crystal	case	theory	remark	log k (base 10, k in s⁻¹) for the surface reaction from the adsorbed state at 250 °C
(001)-oriented monoclinic HfO2 with an aminated surface of 3.8 NH2 bridges and 3.8 OH bridges per nm²	reaction MoO2Cl2 → MoO2Cl(H)* + Cl* (addition of the surface's O-H to its oxo ligand, with what it took from the surface in brackets, in which further bonds part too), 1.06 nm² periodic slab, gas held at 10 Pa	transition-state theory on HSE06-D3(BJ)//r2SCAN+rVV10	r2SCAN+rVV10 missed its lab check on sticking probabilities; a lower path may exist; the saddle may be that of another motion; the slab has a lower form; with estimated vibrations	-1.0